First-principles data

Crystal, Space group, Theory, Remark, Result
NaBiWMoO8, I-4, DFT (r2SCAN), -, field gradient Vzz (Na) -0.38 ×10²¹ V/m²; field gradient's asymmetry (Na) 0.00; quadrupole coupling size (Na) 0.952 MHz; highest NQR line (Na) 0.476 MHz; field gradient Vzz (Bi) -1.41 ×10²¹ V/m²; field gradient's asymmetry (Bi) 0.00
Y2Ni2Sn3, Cmcm, DFT (r2SCAN), -, nearest neighbours (Ni–Sn) 2.60 Å; nearest neighbours (Y–Ni) 2.84 Å; nearest neighbours (Y–Sn) 3.10 Å
Na3NdEr2Te6, C2/m, r2SCAN+rVV10, 4f levels left out, energy above hull 3 meV/atom; density 5.81 g/cm³; formation energy with spin-orbit coupling -1.544 eV/atom
La2MgRuO6, R-3, DFT (r2SCAN), -, electron mass (in the ab plane) 4.6 m_e; electron mass (along c) 2.8 m_e
Sr6As2NS, P21/c, r2SCAN+rVV10, -, quadrupole coupling size (N) 0.692 MHz; highest NQR line (N) 0.654 MHz; field gradient Vzz (S) -2.37 ×10²¹ V/m²; field gradient's asymmetry (S) 0.85; quadrupole coupling size (S) 3.97 MHz; highest NQR line (S) 2.21 MHz
AgZnAl2, R3m, DFT (r2SCAN), -, nearest neighbours (Zn–Al) 2.70 Å; nearest neighbours (Ag–Al) 2.76 Å; nearest neighbours (Ag–Zn) 2.76 Å
Ta3AuN, Cmcm, DFT (r2SCAN), -, reflectance (450 nm) 51 %; reflectance (550 nm) 51 %; reflectance (633 nm) 53 %; reflectance (650 nm) 53 %
CrMn2B6, Immm, DFT (r2SCAN), -, mean Bader charge (Cr) 0.94 e; mean Bader charge (Mn) 0.52 e; mean Bader charge (B) -0.33 e